porous organosilicate glass (SiCOH) with two methyl groups to three Si (modelled as Si27C18O45H54), reaction Si-CH3 + H2 → Si-H + CH4 of one molecule with one Si-CH3 bond, at one 1.84 Å bond picked for a low transition state, with the attacked Si bonded to 3 O and 1 C, and the leaving C to 3 H and 1 Si at angles of 110°, 111° and 111° to the bond; PBE0-D3(BJ) on r²SCAN+rVV10 geometries (remark: not checked against measurements; the glass is a bond-switching model); energy of the molecule beside the bond before it reacts (relative to the free gas and the empty glass): -0.08 eV
H12Si108 model of a-Si:H with 10% H, reaction Si-Si + H2O → Si-OH + H-Si of one molecule with one Si-Si bond, scission of a representative 2.34 Å Si–Si bond, attacked end attached to 4 Si, leaving end to 4 Si at 106°, 106° and 109° relative to the scissile bond; r²SCAN on r²SCAN+rVV10 geometries (remark: not checked against measurements; a learned potential made the glass; some cells of the glass have a lower form); energy of the molecule beside the bond before it reacts (relative to the free gas and the empty glass): 1.28 eV
OSG network (SiCOH) of composition Si32C16O48H32 whose bridging units are 25% CH2, reaction Si-C + NH3 → Si-NH2 + H-C of one molecule with one Si-C bond, one representative site, d(Si–C) = 1.85 Å, attacked Si bound to 2 O + 2 C, leaving C to 2 H + 2 Si, ∠Si–C–X = 110°, 110°, 111°; r²SCAN on r²SCAN+rVV10 geometries (remark: not checked against measurements; the glass is a bond-switching model); energy of the molecule beside the bond before it reacts (relative to the free gas and the empty glass): -0.31 eV
glassy Si3N4, reaction Si-N + NH3 → Si-NH2 + H-N of one molecule with one Si-N bond, single site chosen for a low-energy TS and product: bond length 1.65 Å, Si under attack bound to 4 N, departing N bound to 3 Si with angles of 118° and 132° to that bond; r²SCAN+rVV10 (remark: not checked against measurements; a learned potential made the glass); energy of the molecule beside the bond before it reacts (relative to the free gas and the empty glass): -0.74 eV